Calculated properties

compound & symmetry & system & method & maximum S²σ/τ at 300 K [×10¹⁰ W/(m K² s)] & maximum S²σ/τ at 600 K [×10¹⁰ W/(m K² s)] & maximum S²σ/τ at 900 K [×10¹⁰ W/(m K² s)] \\
\hline
Ba$_3$P$_6$O$_6$N$_8$ & P$\bar{3}$ & n-type carriers & HSE06 with spin–orbit coupling & 15 & 23 & 25 \\